DFT results

CoAg2Al3 (P3m1, no. 156) was studied in PBE, where its lattice parameter along the a axis equals 2.887 angstrom and its c equals 12.83 angstrom.